formula & space group & experiment & theory & result \\
\hline
double perovskite Ca2MnWO6 & - & - & r2SCAN+rVV10 & net magnetic moment 0.00 μB per atom \\
Sn3Ge2Br8 & P-3m1, no. 164 & - & r2SCAN+rVV10 & formation energy -0.66 eV per atom \\
CoGaAl2O6 & R3, no. 146 & - & r2SCAN+U & energy above competing phases 29 meV/atom \\
MnBr2 & P-3m1, no. 164 & ordered moment = 5 μB (trigonal, for Mn, 1.35 K) & DFT (r2SCAN) & largest atomic moment 4.51 μB; magnetisation 0.00 T; lead of parallel spins over the best other order -3 meV per magnetic atom \\